crystal  symmetry  system  theory  D(E) averaged from about 0.4 eV below to about 0.4 eV above EF [states/eV per atom]  degree of spin polarisation around EF [%]  total spin magnetic moment of the cell [μB]  maximum spin magnetic moment on a single atom [μB]
NbWCrN3  Cm  Fe substituting for Cr, 1 in 4  r²SCAN  0.220  -49.52  0.520  3.267